DFT results

When a neutral O interstitial (O<sub>i</sub>) in Sr<sub>2</sub>Ir<sub>2</sub>CuSi<sub>3</sub> [Amm2] (32-atom cell, from the pure elements) is calculated with rMS-RPBEl (remark: doubtful: it includes the strain energy of another functional's geometry), the energy of formation is -2.91 eV.
When a neutral Cu vacancy in CsCuSe4 [P212121] (48-atom cell, from the pure elements) is calculated with MACE-MPA-0 (machine-learned potential), the energy of formation is 0.60 eV.
We ran HSE06 on a neutral Sc-on-Ge antisite defect (Sc<sub>Ge</sub>) in ScFeGe [P4/nmm] (24-atom cell, from the pure elements) (remark: doubtful: it includes the strain energy of another functional's geometry) and found that its energy of formation is 3.92 eV.
We ran AM05 on a neutral Tl interstitial in TlNiGaF6 [P312] (27-atom cell, from the pure elements) (remark: doubtful: it includes the strain energy of another functional's geometry) and found that its energy of formation is 0.87 eV.
We ran r2SCAN on a neutral Zn-on-La antisite defect (Zn<sub>La</sub>) (12-fold site) in La<sub>3</sub>ScZn<sub>4</sub> [P4/mmm] (32-atom cell, from the pure elements) (remark: doubtful) and found that its energy of formation is 0.31 eV.
When a neutral vacant Sc site (Va<sub>Sc</sub>) in SrScAs [P4/nmm] (48-atom cell, from the pure elements) is calculated with PET-OMAD-S (machine-learned potential), the energy of formation is 1.04 eV.
We ran HSE06+D3(BJ) on a neutral Ga-on-Se antisite defect (Ga<sub>Se</sub>) (site 5 of 8) in InGa<sub>3</sub>Al<sub>4</sub>Se<sub>8</sub> [P3m1] (48-atom cell, from the pure elements) (remark: doubtful: it includes the strain energy of another functional's geometry) and found that its energy of formation is 3.45 eV.
We ran r²SCAN+D3(BJ)-ATM on a neutral Ti vacancy (site 1 of 2) in ZrTi3O8 [P-4m2] (48-atom cell, from the pure elements) (remark: doubtful: the cell isn't fully relaxed) and found that its energy of formation is 16.90 eV.